First-principles data

HSE06 hybrid DFT gives double perovskite La₂NiTiO₆ a min. internuclear distance of 1.946 Å.
DFT (PBEsol) gives BaUTe₄ (No. 12) a min. internuclear distance of 2.816 Å.
r2SCAN meta-GGA gives YAu8Al2 (C2/m) a min. internuclear distance of 2.637 Å.
HSE06 hybrid DFT gives La₂NSeF (No. 12) a min. internuclear distance of 2.335 Å.
DFT (PBEsol) gives Fe₃Co₂Ni₇ (No. 5) a min. internuclear distance of 2.440 Å.
HSE06 hybrid DFT gives GaAl₄P₂Sb₃ (No. 8) a min. internuclear distance of 2.381 Å.
DFT (PBEsol) gives Co2Ag2Cu3 (C2/m) a min. internuclear distance of 2.279 Å.
r2SCAN meta-GGA gives the (010) surface of Ni2CuAl4 (Amm2) (5.5 Å film) a min. internuclear distance of 2.350 Å.
r2SCAN meta-GGA predicts that Cu₂TeSe₃ (No. 9) has a min. internuclear distance of 2.386 Å.
r2SCAN meta-GGA predicts that Sc5Co2 (C2/c) has a min. internuclear distance of 2.432 Å.
HSE06 hybrid DFT gives Ga₃AlBAs₅ (No. 8) a min. internuclear distance of 2.090 Å.
HSE06 hybrid DFT predicts that Bi₂Te₂Se (No. 11) has a min. internuclear distance of 2.815 Å.
r2SCAN meta-GGA predicts that Ti₃V₂N₄ (No. 12) has a min. internuclear distance of 1.966 Å.
HSE06 hybrid DFT gives Ga₂Al₅N₇ (No. 12) a min. internuclear distance of 2.009 Å.
r2SCAN meta-GGA gives Sc₆Sb₅Se (No. 12) a min. internuclear distance of 2.853 Å.
HSE06 hybrid DFT predicts that CsCdInP₂ (No. 12) has a min. internuclear distance of 2.556 Å.
DFT (PBEsol) predicts that MgAu8Ga2 (C2/m) has a min. internuclear distance of 2.673 Å.
r2SCAN meta-GGA gives the CaHf₂Ir₂(100) surface (No. 139) (8.8 Å slab) (remark: doubtful) a min. internuclear distance of 2.496 Å.
r2SCAN meta-GGA predicts that Hf₂Se₃ (No. 11) has a min. internuclear distance of 2.637 Å.
r2SCAN meta-GGA predicts that Co₃Ni₂O₈ (No. 12) has a min. internuclear distance of 1.819 Å.
r2SCAN meta-GGA gives Pb6Se5Te (C2/m) a min. internuclear distance of 3.030 Å.
r2SCAN meta-GGA predicts that CdSn₅Se₆ (No. 12) has a min. internuclear distance of 2.861 Å.
r2SCAN meta-GGA gives CoNi2Se4 (C2/m) a min. internuclear distance of 2.363 Å.
r2SCAN meta-GGA gives Ca₃Pd₂As₄ (No. 12) a min. internuclear distance of 2.411 Å.